{"formula": "HfGe5N8", "sg": "R-3m", "case": "neutral H interstitial, 28-atom cell, from the pure elements", "xc": "DFT-HSE06", "remark": "doubtful: it includes the strain energy of another functional's geometry", "defect formation enthalpy ΔH_f [eV]": 1.66}